Computed values

Crystal  Symmetry  Case  Method  Result
Cr2GeSn3  Amm2  -  HSE06 hybrid DFT  ΔHf 0.72 eV atom⁻¹
N6Ti5Zr  P-3m1  -  HSE06 hybrid DFT  calculated energy band gap 0.00 eV
HfNb2Te6  P-31m  -  vdW-DF-cx  electronic DOS in a window of about ±0.4 eV centered on the Fermi energy 0.595 states/eV per atom; maximum zone-centre phonon frequency ω_max of the modelled cell 233.5 cm⁻¹; ΔH_mix relative to HfTe2 (P-3m1) and NbTe2 (P-3m1) 18.9 meV atom⁻¹
NbPt3  Pm-3m  -  SCAN  electronic DOS in a window of about ±0.2 eV centered on the Fermi energy 1.205 states/eV per atom; mean carrier speed at the Fermi energy 2.709 10⁵ m/s
KNa2OPS3  Cm  +4.5% biaxial strain in (001), no Poisson relaxation  DFT (PBEsol)  calculated minimum direct band gap 3.106 eV
Al6Cu2Pt3Ru  I4mm  -  optB86b-vdW  electronic DOS in a window of about ±0.4 eV centered on the Fermi energy 0.333 states/eV per atom
W5Fe  P4/mmm  -  r2SCAN+SOC  total magnetic moment per atom 0.39 μB per atom
CuInPd2  P4/mmm  -  MACE-MPA-0 (machine-learned potential)  ΔHf -0.40 eV atom⁻¹
IrNiSnTi  I-4m2  -  PBEsol+DMFT  largest screened d-shell local moment in the paramagnetic phase 0.360 μB; maximum equal-time d-shell moment 1.577 μB; m*/m_band 1.639
DyY2Si6  R-3m  -  DFT (PBEsol)  density 5.102 g cm⁻³; ⟨dNN⟩ 2.570 Å; unit-cell edge length a 7.019 Å; lattice constant c 11.64 Å; mean Dy-site bond distance (CN = 12) 3.039 Å
CuIr  P4/nmm  -  PET-OMAD-S (machine-learned potential)  ΔHf 0.05 eV atom⁻¹
Hf3SSe9Zr2  P3m1  -  vdW-DF2  cell volume per atom 27.9 Å3/atom
PbSSe3Zn3  Cm  -  HSE06 hybrid DFT  cell volume per atom 25.1 Å3/atom
SrPb2O2I2  C2/m  +3% biaxial strain in the (001) plane, other dimensions held  rVV10  calculated energy band gap 2.25 eV
WTiCN  R3m  at 7.5 GPa  DFT (PBEsol)  lowest optical-branch frequency at the BZ center (negative for an imaginary mode) 182.2 cm⁻¹
BaCuNi  P-6m2  -  SG4  (ρλ)_avg over directions 16.77 10⁻¹⁶ Ω m²; bulk resistivity × MFP, basal plane 13.27 10⁻¹⁶ Ω m²; c-axis resistivity–mean free path product 35.49 10⁻¹⁶ Ω m²; ν (Hill average) 0.303; polycrystalline longitudinal sound velocity 3.627 km s⁻¹; polycrystalline transverse sound velocity 1.927 km s⁻¹